Ta4SeS in P4mm by PBEsol => D(E) averaged from about 0.2 eV below to about 0.2 eV above EF 0.526 states/eV per atom
Nb2CSn MAX phase, Cl substituting for C, 1 in 8 by r2SCAN => substitution energy E_sub 3.46 eV
InGaSeTe in P3m1, freestanding sheet, 3 layers by LDA (remark: doubtful) => electron affinity χ 4.59 eV
Sb4SSe2Te3 in Cm, freestanding sheet, 3 layers by r2SCAN+D3(BJ) (remark: doubtful) => VBM depth below vacuum 5.17 eV
CuSnAs2 in I-42d, (110) facet, 4.1 Å film by MACE-MPA-0 (machine-learned potential) => surface energy per unit area 0.50 J m⁻²
HfSn2S6 in C2/m by PET-OMAD-S+D3(BJ) (machine-learned potential) => GH 25.82 GPa, VRH Young's modulus 64.22 GPa, Poisson's ratio (Voigt–Reuss–Hill average) 0.244
Si2CGe in Pmn21, (100) facet, 5.0 Å film by PBEsol => D(E) averaged from about 0.2 eV below to about 0.2 eV above EF 0.340 states/eV per atom
InGaAs2 in R3m, neutral As-site vacancy (next to 4 In), 32-atom cell, from the pure elements by PBE (remark: doubtful) => ΔEf 2.10 eV